Computed values

Crystal; Space group; Functional; Result
Sr2NiRuO6; P4/mnc; r²SCAN+U; "Ni magnetic moment 1.72 μ_B; Ru magnetic moment 1.11 μ_B"
triclinic C₁₈H₁₈N₄NiO₆; P1̄; r²SCAN+rVV10; bulk modulus B 23 GPa
tetragonal HfBaLi₂S₄; I4̄2m; r²SCAN; "Ba quadrupolar coupling constant CQ (absolute value) 11.9 MHz; Ba NQR frequency ν_NQR (highest line) 5.97 MHz; electric field gradient Vzz at Hf -3.49 ×10²¹ V/m²; EFG asymmetry (Hf) 0.00; Hf quadrupolar coupling constant CQ (absolute value) 285 MHz; Hf NQR frequency ν_NQR (highest line) 61.0 MHz"
Y3Co2Pt; P4/mmm; r²SCAN; electronic DOS at the Fermi energy 0.39 per eV per atom
trigonal Ga₂Au₂SrBa; P3̄m1; r²SCAN; DOS at the Fermi level (SOC included) 0.81 per eV per atom
tetragonal ZnLaGeO; P4/nmm; r²SCAN; resistivity × MFP, worst axis 179 ×10⁻¹⁶ Ω m²
monoclinic C₂H₁₀MoN₂O₁₀S₂; C2/c; r²SCAN+U+rVV10; E(VB) − E(VB−1) 0.00 eV
orthorhombic MgNa₂Cl₄; Pbam; r²SCAN; "modulus of elasticity in shear 14.8 GPa; modulus of elasticity 38.1 GPa; Poisson ratio 0.29; calculated density 2.27 g/cm^3; B 29.9 GPa; universal elastic anisotropy index 0.35"